At the r²SCAN+rVV10 level, C2/c Cu6Sn5(100) on I-42d SiO2(100) shows a smallest cross-interface atomic separation of 2.00 Å.

According to r²SCAN+rVV10 with HSE06 band edges, BaCu₂O₂(100) grown on MgPSe₃(0001) has a VBO (film − the substrate) of 1.23 eV and a CBO (film − the substrate) of 0.82 eV.

At the r²SCAN+rVV10 with HSE06 band edges level, the Pt(001)/Mg-terminated KMgF₃(001) interface shows an n-SBH of 5.63 eV.

At the r²SCAN+rVV10 level, HfS₂(0001) on top of CdZnTe₂(112) [zincblende (110)] shows a work of interfacial separation of 0.19 J/m2, a smallest cross-interface atomic separation of 3.54 Å and an interface dipole potential step ΔV of 0.11 eV.

At the r²SCAN+rVV10 with HSE06 band edges level, TbAs(100)/ThCl₄(001) (remark: this method failed a lab check: a barrier's change between two metals on one substrate; 4f levels left out) shows an n-SBH of 1.14 eV and a p-SBH of 3.94 eV.

At the r²SCAN with HSE06 band edges level, a film of Ru₂Si on BP(001) (remark: this method failed a lab check: a barrier's change between two contacts on one III–V crystal; this method failed a lab check: a barrier's change between two nitrides or other such compounds on Si or Ge) shows an n-SBH of 1.41 eV and a p-SBH of 0.54 eV.

At the r²SCAN+rVV10 with HSE06 band edges level, Pm-3m Ni3Ge(110) on Fm-3m HfO2(110) (remark: this method failed a lab check: a barrier's change between two metals on one substrate) shows an n-SBH of 2.05 eV and a p-SBH of 3.39 eV.

At the r²SCAN+rVV10 level, CaZrO₃(100) on top of Mo(110) (remark: an idealized interface; this method failed its lab check) shows an inverse interface capacitance with both electronic and lattice screening of -0.7 m²/F and a ΔEOT (relaxed ions) of -0.2 Å.

According to r²SCAN+rVV10 with HSE06 band edges, Ba₂MgWO₆(111) grown on K₂SO₄(100) has a VBO (film − the substrate) of 1.83 eV and a CBO (film − the substrate) of -1.46 eV.

According to r²SCAN with HSE06 band edges, GaOs on amorphous Al2O3 (remark: a learned potential made the glass; doubtful) has a p-SBH of 4.305 eV.

According to r²SCAN with HSE06 band edges, Er3Si5 on AlGaSb2(110) (remark: this method failed a lab check: a barrier's change between two contacts on one III–V crystal; this method failed a lab check: a barrier's change between two nitrides or other such compounds on Si or Ge; 4f levels left out) has an n-SBH of 0.19 eV and a p-SBH of 0.66 eV.

At the r²SCAN with HSE06 band edges level, a film of MoNi₄ on 3C-SiC(100) (remark: this method failed its lab check) shows an n-SBH of 0.70 eV and a p-SBH of 1.52 eV.